Calculated properties

| compound | symmetry | theory | remark | bulk elastic modulus [GPa] |
|---|---|---|---|---|
| LaGaIn2O6 | R-3, no. 148 | HSE06 hybrid DFT | - | 134 |
| La2PdNiSb2 | P-6m2, no. 187 | PET-OMat-S (machine-learned potential) | - | 77 |
| ordered Zn0.5Hg0.5GeO3 | R3, no. 146 | SevenNet-l3i5+D3(BJ) (machine-learned potential) | - | 185 |
| SnTaS3Se | P3m1, no. 156 | rVV10 | - | 41 |
| LiHTe | P21/m | r2SCAN meta-GGA | doubtful: it relaxed to a cell whose proportions differ from the given one's by over 8% | 13 |
| LiZrPdAl | F-43m, no. 216 | vdW-DF-cx | - | 122 |
| MgScCuAg3 | R3m | HSE06 hybrid DFT | - | 84 |
| TiBiTe2 | P-6m2 | DFT (PBEsol) | - | 55 |